[r²SCAN+rVV10] chalcopyrite MgSnSb2, (213) facet (remark: may be polar): surface energy γ = 0.66 J/m²
[r2SCAN] Na2NiSc2O5 (R3m): K0 = 122 GPa